amorphous mixed oxide of indium, gallium and zinc in the atomic proportions 5:1:6, O atom (bonded to 1 In, 1 Ga and 2 Zn; 2.67 Å from the defect) at an O vacancy holding one H (charge +1; as H on metal; the missing O was bonded to 1 In, 1 Ga and 1 Zn; nearest metals Zn at 1.8 Å, Ga at 2.0 Å, In at 2.7 Å, Zn at 3.3 Å and Zn at 3.4 Å) by r2SCAN (remark: such values missed their lab check; a learned potential made the glass) → ¹⁷O C_Q 3.60 MHz, η$_Q$ 0.52
amorphous InGaZnO$_4$ with a low mass density of 4.75 g cm⁻³, O atom (neighbours Zn at 1.98 Å (which has 4 O), In at 2.10 Å (4 O), Zn at 2.11 Å (4 O), In at 2.17 Å (5 O); 2.49 Å from the defect) at an O vacancy (charge +2; the missing O was bonded to 1 In, 1 Ga and 1 Zn; nearest metals Ga at 2.1 Å, In at 2.5 Å, Zn at 2.5 Å, In at 3.3 Å and Ga at 3.4 Å) by LAK on r2SCAN geometries (remark: such values missed their lab check; a learned potential made the glass) → ¹⁷O C_Q -2.48 MHz, η$_Q$ 0.71
amorphous mixed oxide of indium, gallium and zinc in the atomic proportions 2:2:1, O atom (bonded to 4 In at 2.10 to 2.18 Å), pristine structure from quench run 5 by r2SCAN (remark: such values missed their lab check; a learned potential made the glass) → ¹⁷O C_Q 3.46 MHz, η$_Q$ 0.70
amorphous In-Zn mixed oxide with a molar In-to-Zn ratio of 1:3, O atom (bonded to 4 Zn; 3.61 Å from the defect) at interstitial H (charge +1; as a hydroxyl; nearest metals Zn at 2.5 Å, Zn at 2.5 Å, Zn at 2.5 Å, Zn at 2.6 Å and Zn at 2.7 Å) by HSE06 on r2SCAN geometries (remark: such values missed their lab check; a learned potential made the glass) → ¹⁷O C_Q 3.81 MHz
amorphous mixed oxide of indium, gallium and zinc in the atomic proportions 1:1:2, O atom (bonded to 1 In and 3 Zn; 3.71 Å from the defect) at an O vacancy (charge +2; the missing O was bonded to 1 In and 3 Zn; nearest metals In at 2.1 Å, Zn at 2.3 Å, Zn at 2.5 Å, Zn at 2.8 Å and Ga at 3.4 Å) by r2SCAN (remark: such values missed their lab check; a learned potential made the glass) → ¹⁷O C_Q -1.99 MHz, η$_Q$ 0.84
amorphous In-Ga-Zn oxide (In:Ga:Zn = 1:3:2), O atom (bonded to 3 Ga and 1 Zn; 3.50 Å from the defect) at interstitial H (charge -1; as H on metal; nearest metals In at 1.8 Å, Ga at 2.7 Å, Ga at 2.7 Å, Zn at 2.8 Å and Zn at 2.9 Å) by LAK on r2SCAN geometries (remark: such values missed their lab check; a learned potential made the glass; usually not the lowest form at this charge) → ¹⁷O C_Q -2.36 MHz
amorphous In-Ga mixed oxide with a molar In-to-Ga ratio of 2:1, O atom (bonded to 2 In and 1 Ga; 3.03 Å from the defect) at an O vacancy (charge 0; the missing O was bonded to 2 In and 1 Ga; nearest metals In at 1.7 Å, In at 1.7 Å, Ga at 2.6 Å, Ga at 3.1 Å and Ga at 3.3 Å) by r2SCAN (remark: such values missed their lab check; a learned potential made the glass; it may ionize in a larger cell) → ¹⁷O C_Q 5.33 MHz, η$_Q$ 0.71
amorphous mixed oxide of indium, gallium and zinc in the atomic proportions 3:1:2, O atom (bonded to 1 In and 2 Ga at 1.86 to 2.08 Å), pristine structure from quench run 6 by r2SCAN (remark: such values missed their lab check; a learned potential made the glass) → ¹⁷O C_Q 3.43 MHz, η$_Q$ 0.49
amorphous In-Ga mixed oxide with a molar In-to-Ga ratio of 3:1, O atom (neighbours In at 2.02 Å (which has 4 O), In at 2.06 Å (6 O), In at 2.22 Å (6 O); 3.05 Å from the defect) at an O vacancy holding one H (charge +1; as H on metal; the missing O was bonded to 3 In and 1 Ga; nearest metals Ga at 1.8 Å, In at 2.3 Å, In at 2.4 Å, In at 2.8 Å and In at 3.7 Å) by r2SCAN (remark: such values missed their lab check; a learned potential made the glass) → ¹⁷O C_Q 5.58 MHz, η$_Q$ 0.23
amorphous In-Ga-Zn oxide (In:Ga:Zn = 2:1:3), O atom (bonded to 1 In, 1 Ga and 1 Zn; 2.57 Å from the defect) at interstitial H (charge -1; as H on metal; nearest metals Ga at 1.7 Å, Zn at 2.0 Å, Zn at 2.4 Å, Zn at 2.8 Å and Zn at 3.2 Å) by r2SCAN (remark: such values missed their lab check; a learned potential made the glass; usually not the lowest form at this charge) → ¹⁷O C_Q 3.81 MHz, η$_Q$ 0.78
amorphous mixed oxide of indium, gallium and zinc in the atomic proportions 1:1:4, O atom (bonded to 4 Zn; 3.13 Å from the defect) at an O vacancy (charge +2; the missing O was bonded to 1 In, 1 Ga and 2 Zn; nearest metals Ga at 2.0 Å, Zn at 2.1 Å, Zn at 2.6 Å, In at 2.7 Å and Zn at 3.2 Å) by r2SCAN (remark: such values missed their lab check; a learned potential made the glass; includes a lasting rearrangement of the glass) → ¹⁷O C_Q -2.40 MHz, η$_Q$ 0.75
amorphous In-Ga-Zn oxide (In:Ga:Zn = 4:2:3), O atom (bonded to 1 In and 2 Ga; 3.25 Å from the defect) at interstitial H (charge -1; as a hydroxyl; nearest metals Zn at 2.5 Å, In at 2.7 Å, In at 2.7 Å, In at 2.9 Å and Ga at 3.1 Å) by LAK on r2SCAN geometries (remark: such values missed their lab check; a learned potential made the glass; it may ionize in a larger cell; metals trap two of the electrons, and in HSE06 such forms are almost never as stable as charge +1) → ¹⁷O C_Q 5.13 MHz